At the DFT (PBEsol) level, Sr2HfZrO6 [I4/m] shows a lowest ω_opt(Γ) (< 0 if imaginary) of -78.28 1/cm, a mean high-frequency relative permittivity of 4.561, a directionally averaged long-wavelength refractive index of 2.136 and a birefringence Δn (n_e − n_o) of 0.035.
At the DFT (PBE) level, InGaNAs [R3m, #160] shows a lowest ω_opt(Γ) (< 0 if imaginary) of 71.83 1/cm.
At the PET-OMAD-S (machine-learned potential) level, Cd4HgS5 [I-4m2, #119] shows a lowest ω_opt(Γ) (< 0 if imaginary) of 29.27 1/cm.
According to MACE-MPA-0 (machine-learned potential), Y2CdZrO6 [P21/c, #14] has a lowest ω_opt(Γ) (< 0 if imaginary) of 42.07 1/cm.
According to SevenNet-0 (machine-learned potential), PdNi [Pmmn, #59] has a lowest ω_opt(Γ) (< 0 if imaginary) of 90.90 1/cm.
At the MACE-MPA-0 (machine-learned potential) level, Fe2GeSi [Pmn21, #31] shows a lowest ω_opt(Γ) (< 0 if imaginary) of 122.2 1/cm.
At the PET-MAD-S 1.6 (machine-learned potential) level, TaNbAsP [Imm2, #44] shows a lowest ω_opt(Γ) (< 0 if imaginary) of 133.5 1/cm.
At the DFT (PBEsol) level, CaPbTe2 [R-3m, #166] shows a lowest ω_opt(Γ) (< 0 if imaginary) of 60.79 1/cm.